Calculated properties

We ran PBEsol on Bi substituting for Pb (site 1 of 3) in Pb3CdSn2Se6 (P1) (1 in 6) (remark: doubtful) and found that its substitutional energy is 0.71 eV.
We ran HSE06 on O substituting for N (next to 4 Hf, 1 Mo and 1 Ti) in Hf2TiMoN2 (Amm2) (1 in 8) and found that its substitutional energy is -1.00 eV.
We ran r2SCAN+SOC on substitutional Ti on the vanadium site (Ti_V) in 211 MAX phase vanadium aluminium carbide (1 in 16) (remark: doubtful: it includes the strain energy of another functional's geometry) and found that its substitutional energy is -0.38 eV.
When Tl substituting for In in Mg4Ag3In (P4/mmm) (1 in 4) is calculated with OFR2 (remark: doubtful: it includes the strain energy of another functional's geometry), the substitutional energy is 0.23 eV.
We ran GAM on substitutional Zr on the Hf site (Zr_Hf) in hafnium diantimonide (I4/mcm, tetragonal) (1 in 8) (remark: doubtful: it includes the strain energy of another functional's geometry) and found that its substitutional energy is -0.42 eV.
We ran PBEsol on substitutional Ti on the Hf site (Ti_Hf) in tetragonal strontium hafnium oxide (I4/mcm, tetragonal) (1 in 6) and found that its substitutional energy is 0.99 eV.
When substitutional Te on the Se site (Te_Se) (4-fold site) in TiCr4Se8 (P-3m1, trigonal) (1 in 16) is calculated with r2SCAN, the substitutional energy is 0.68 eV.
When substitutional Sn on the Ti site (Sn_Ti) in InTi2N (P6_3/mmc, hexagonal) (1 in 16) is calculated with r2SCAN+SOC (remark: doubtful: it includes the strain energy of another functional's geometry), the substitutional energy is 4.58 eV.
We ran r2SCAN on Zr substituting for Ti in Ti2In3 (P4/m) (1 in 12) and found that its substitutional energy is -0.47 eV.
When substitutional Ge on the Ga site (Ge_Ga) in GaIn3As3Sb (R3m, rhombohedral) (1 in 4) is calculated with r2SCAN (remark: doubtful), the substitutional energy is 1.17 eV.
We ran r2SCAN+D3(BJ) on substitutional N on the C site (N_C) (site 2 of 3) in Al2VTi4C3 (R3m, rhombohedral) (1 in 12) (remark: doubtful: it includes the strain energy of another functional's geometry) and found that its substitutional energy is -2.29 eV.
When substitutional Li on the Mg site (Li_Mg) (4-fold site) in beta′-Mg9Si5 (1 in 18) is calculated with PBEsol, the substitutional energy is -0.05 eV.
We ran HSE06 on substitutional Mg on the Si site (Mg_Si) in barium silicide (P4_332, cubic) (1 in 16) (remark: doubtful: it includes the strain energy of another functional's geometry) and found that its substitutional energy is 0.52 eV.
When substitutional Co on the Sn site (Co_Sn) in D019 SnNi3 (1 in 6) is calculated with PBEsol, the substitutional energy is 1.58 eV.
When substitutional Nb on the Hf site (Nb_Hf) (site 4 of 4) in ordered Hf0.875Ti0.125C (C2/m, monoclinic) (1 in 14) is calculated with PBEsol, the substitutional energy is 0.43 eV.
We ran r2SCAN+D3(BJ)+SOC on substitutional Ge on the S site (Ge_S) in orthorhombic AgCNS (1 in 8) and found that its substitutional energy is 1.99 eV.
We ran PET-OMat-S (machine-learned potential) on substitutional Pb on the Pt site (Pb_Pt) in A15 PtV3 (Pm-3n, cubic) (1 in 8) and found that its substitutional energy is 2.95 eV.
We ran r2SCAN on Ga substituting for B (next to 3 As and 1 P) in In3B3P5As (P3m1) (1 in 9) and found that its substitutional energy is -1.40 eV.
When substitutional Sb on the Bi site (Sb_Bi) in BiInMg2 (P4/mmm, tetragonal) (1 in 8) is calculated with LDA (remark: doubtful: it includes the strain energy of another functional's geometry), the substitutional energy is -0.16 eV.
We ran PBEsol on substitutional O on the N site (O_N) (site 2 of 2) in MoSc5N6 (C2/m, monoclinic) (1 in 18) and found that its substitutional energy is -2.43 eV.
When substitutional Ga on the Al site (Ga_Al) in AlSc2 (P6_3/mmc, hexagonal) (1 in 12) is calculated with MACE-MPA-0 (machine-learned potential), the substitutional energy is -0.43 eV.
We ran r2SCAN+rVV10+SOC on substitutional Y on the La site (Y_La) in Co2RhLa6 (P-31m, trigonal) (1 in 18) (remark: doubtful: it includes the strain energy of another functional's geometry) and found that its substitutional energy is 0.05 eV.
We ran r2SCAN+rVV10 on substitutional Ga on the Ge site (Ga_Ge) in ZnAg2GeTe4 (I-4, tetragonal) (1 in 4) and found that its substitutional energy is -0.57 eV.
We ran SevenNet-0 (machine-learned potential) on Ge substituting for Se (site 4 of 4) in NbSe2 (P-6m2) (1 in 24) (remark: doubtful: it includes the strain energy of another functional's geometry) and found that its substitutional energy is 1.71 eV.